Calculated properties

CaCo3Rh3As4 [P-6m2] by r2SCAN → abs(C_Q) for Co 11.7 MHz, maximum cobalt nuclear quadrupole resonance (NQR) frequency 2.48 MHz, principal component of the electric field gradient at the rhodium site -5.12 ×10²¹ V/m², EFG asymmetry parameter η at the Rh site 0.50
Mg2HfNi9 [R-3m] by r2SCAN → abs(C_Q) for Hf 1830 MHz, maximum hafnium nuclear quadrupole resonance (NQR) frequency 392 MHz
CsBrF [I4/mmm] by r²SCAN+rVV10 → abs(C_Q) for Br 709 MHz, maximum bromine nuclear quadrupole resonance (NQR) frequency 354 MHz, principal component of the electric field gradient at the fluorine site 5.30 ×10²¹ V/m², EFG asymmetry parameter η at the F site 0.00
CaMgAgGa2 [I-4m2] by r2SCAN → abs(C_Q) for Mg 3.00 MHz, maximum magnesium nuclear quadrupole resonance (NQR) frequency 0.899 MHz, principal component of the electric field gradient at the silver site -4.16 ×10²¹ V/m², EFG asymmetry parameter η at the Ag site 0.00, principal component of the electric field gradient at the gallium site -4.37 ×10²¹ V/m², EFG asymmetry parameter η at the Ga site 0.54
ScCo2B4 [Immm] by r2SCAN → abs(C_Q) for Co 48.5 MHz, maximum cobalt nuclear quadrupole resonance (NQR) frequency 10.4 MHz
CeNpAsO [P21] by r²SCAN+rVV10 → abs(C_Q) for O 0.467 MHz, maximum oxygen nuclear quadrupole resonance (NQR) frequency 0.126 MHz
Ba2Au3ZnIn4 [P-4m2] by r2SCAN → abs(C_Q) for Zn 6.50 MHz, maximum zinc nuclear quadrupole resonance (NQR) frequency 1.95 MHz
BaZn3V2O8(OH)2 [R-3m] by r2SCAN → abs(C_Q) for Zn 25.6 MHz, maximum zinc nuclear quadrupole resonance (NQR) frequency 7.60 MHz, principal component of the electric field gradient at the vanadium site -0.35 ×10²¹ V/m², EFG asymmetry parameter η at the V site 0.00, abs(C_Q) for V 0.442 MHz, maximum vanadium nuclear quadrupole resonance (NQR) frequency 0.095 MHz
HfZnGa [Imma] by r2SCAN → abs(C_Q) for Ga 24.0 MHz, maximum gallium nuclear quadrupole resonance (NQR) frequency 12.3 MHz
LaIn2Ge2 [P-3m1] by r2SCAN → abs(C_Q) for In 30.8 MHz, maximum indium nuclear quadrupole resonance (NQR) frequency 5.13 MHz, principal component of the electric field gradient at the germanium site -3.27 ×10²¹ V/m², EFG asymmetry parameter η at the Ge site 0.00, abs(C_Q) for Ge 15.5 MHz, maximum germanium nuclear quadrupole resonance (NQR) frequency 2.58 MHz
Zr3Ni3As4 [I-43d] by r2SCAN → abs(C_Q) for Ni 3.62 MHz, maximum nickel nuclear quadrupole resonance (NQR) frequency 1.81 MHz, principal component of the electric field gradient at the arsenic site -8.40 ×10²¹ V/m², EFG asymmetry parameter η at the As site 0.00, abs(C_Q) for As 63.2 MHz, maximum arsenic nuclear quadrupole resonance (NQR) frequency 31.6 MHz
GaPaV2O8 [Cmmm] by r2SCAN → abs(C_Q) for V 1.87 MHz, maximum vanadium nuclear quadrupole resonance (NQR) frequency 0.378 MHz
C6H3Ag2ClO4S [P21/c] by r²SCAN+rVV10 → abs(C_Q) for Cl 69.5 MHz, maximum chlorine nuclear quadrupole resonance (NQR) frequency 34.8 MHz
Cs2Cu3TiF12 [P21/c] by r²SCAN+U → abs(C_Q) for Ti 4.77 MHz, maximum titanium nuclear quadrupole resonance (NQR) frequency 1.01 MHz
Cs3Rb3VI8 [R-3m] by r²SCAN+U+rVV10 → abs(C_Q) for Rb 9.30 MHz, maximum rubidium nuclear quadrupole resonance (NQR) frequency 4.84 MHz, principal component of the electric field gradient at the vanadium site 0.024 ×10²¹ V/m², EFG asymmetry parameter η at the V site 0.00, abs(C_Q) for V 0.030 MHz, maximum vanadium nuclear quadrupole resonance (NQR) frequency 0.006 MHz
K2Sb2Se5 [P-1] by r²SCAN+rVV10 → abs(C_Q) for Sb 228 MHz, maximum antimony nuclear quadrupole resonance (NQR) frequency 65.0 MHz
SrMgPd [Pnma] by r2SCAN → abs(C_Q) for Mg 0.370 MHz, maximum magnesium nuclear quadrupole resonance (NQR) frequency 0.109 MHz, principal component of the electric field gradient at the palladium site -5.42 ×10²¹ V/m², EFG asymmetry parameter η at the Pd site 0.58, abs(C_Q) for Pd 86.6 MHz, maximum palladium nuclear quadrupole resonance (NQR) frequency 24.5 MHz
Pd6CuIn [P4/mmm] by r2SCAN → abs(C_Q) for In 15.9 MHz, maximum indium nuclear quadrupole resonance (NQR) frequency 2.65 MHz
Rb2KLaBr6 [P21/c] by r²SCAN+rVV10 → abs(C_Q) for K 0.894 MHz, maximum potassium nuclear quadrupole resonance (NQR) frequency 0.457 MHz, principal component of the electric field gradient at the lanthanum site 1.34 ×10²¹ V/m², EFG asymmetry parameter η at the La site 0.86, abs(C_Q) for La 6.65 MHz, maximum lanthanum nuclear quadrupole resonance (NQR) frequency 1.31 MHz
Ca2Pd2Cu [Fdd2] by r2SCAN → abs(C_Q) for Pd 203 MHz, maximum palladium nuclear quadrupole resonance (NQR) frequency 59.9 MHz, principal component of the electric field gradient at the copper site -4.45 ×10²¹ V/m², EFG asymmetry parameter η at the Cu site 0.09, abs(C_Q) for Cu 23.7 MHz, maximum copper nuclear quadrupole resonance (NQR) frequency 11.9 MHz
TaReSi [P-62m] by r2SCAN → abs(C_Q) for Re 796 MHz, maximum rhenium nuclear quadrupole resonance (NQR) frequency 235 MHz
CaCuGe [P-6m2] by r2SCAN → abs(C_Q) for Cu 48.3 MHz, maximum copper nuclear quadrupole resonance (NQR) frequency 24.2 MHz, principal component of the electric field gradient at the germanium site 12.4 ×10²¹ V/m², EFG asymmetry parameter η at the Ge site 0.00, abs(C_Q) for Ge 58.9 MHz, maximum germanium nuclear quadrupole resonance (NQR) frequency 9.82 MHz
C18H32MnN2O8P2 [P-1] by r²SCAN+rVV10 → abs(C_Q) for Mn 21.6 MHz, maximum manganese nuclear quadrupole resonance (NQR) frequency 6.26 MHz, principal component of the electric field gradient at the phosphorus site 5.06 ×10²¹ V/m², EFG asymmetry parameter η at the P site 0.28
CaLaMo2O8 [I-4] by r²SCAN+U → abs(C_Q) for La 18.8 MHz, maximum lanthanum nuclear quadrupole resonance (NQR) frequency 4.04 MHz